| crystal | space group | theory | E_f [eV per atom] |
|---|---|---|---|
| Tl₂BiP₂S₇ | C2/c | OFR2 | -0.41 |